Simulation summary

trigonal Ag2SbGaO4 in P-3m1 by DFT-PBEsol → ΔHf -0.87 eV atom⁻¹
InGaAs2 in R-3m by hybrid DFT (HSE06) → ΔHf -0.22 eV atom⁻¹
tulameenite (FePt2Cu) by r2SCAN+rVV10 (remark: doubtful: it includes the strain energy of another functional's geometry) → ΔHf -0.28 eV atom⁻¹
tetragonal ZrGaAl2 in I4/mmm by DFT-PBEsol → ΔHf -0.52 eV atom⁻¹
TlCuTe in P4/nmm by MS2 (remark: doubtful: it includes the strain energy of another functional's geometry) → ΔHf -0.08 eV atom⁻¹
Na2PbGeTe2Se2 in Fmm2 by PET-MAD-S 1.6 (machine-learned potential) (remark: doubtful: it relaxed to a cell whose proportions differ from the given one's by over 8%) → ΔHf -0.71 eV atom⁻¹
Ba2CuSi in R3m by DFT-PBEsol → ΔHf -0.29 eV atom⁻¹
triclinic TlCdInI3Br3 in P1 by r2SCAN+rVV10 → ΔHf -1.04 eV atom⁻¹
Zr4Ge2CN in P-3m1 by OFR2 → ΔHf -1.12 eV atom⁻¹
orthorhombic Ti3CN2 in Immm by DFT-PBEsol → ΔHf -1.63 eV atom⁻¹
RuIn3 in P42/mnm by DFT (r2SCAN) → ΔHf -0.24 eV atom⁻¹
orthorhombic WNi in Pmma by BLYP (remark: doubtful: it includes the strain energy of another functional's geometry) → ΔHf 0.09 eV atom⁻¹
trigonal B2Al4P3As3 in P3m1 by DFT-PBEsol → ΔHf -0.12 eV atom⁻¹
monoclinic Sr9Te2Se in C2/m by BEEF-vdW → ΔHf -0.84 eV atom⁻¹
tetragonal ordered AlP0.25As0.25Sb0.5 in P-4m2 by DFT-PBEsol → ΔHf -0.26 eV atom⁻¹
monoclinic SnPb3Cl8 in Cm by DFT (r2SCAN) → ΔHf -1.32 eV atom⁻¹
triclinic CaB2SiS6 in P1 by hybrid DFT (HSE06) (remark: doubtful: it includes the strain energy of another functional's geometry) → ΔHf -0.88 eV atom⁻¹
trigonal K2LaAgI6 in P-3m1 by PET-MAD-S 1.6 (machine-learned potential) → ΔHf -1.55 eV atom⁻¹
orthorhombic FrNiH in Cmcm by optB88-vdW → ΔHf 0.03 eV atom⁻¹
orthorhombic ordered Mg0.5Zn0.5Se0.5S0.5 in Pna21 by hybrid DFT (HSE06) → ΔHf -1.20 eV atom⁻¹
tetragonal Mg2RhAu4 in I4/mmm by TM → ΔHf -0.28 eV atom⁻¹
trigonal W2HfSi2C5 in P3m1 by optB88-vdW → ΔHf 0.19 eV atom⁻¹
monoclinic ordered La2Te0.5Se1.5S in Pm by PET-OMat-S+D3(BJ) (machine-learned potential) → ΔHf -1.87 eV atom⁻¹
HfTiIr2Zn2Ga2 in P-4m2 by DFT (r2SCAN) → ΔHf -0.57 eV atom⁻¹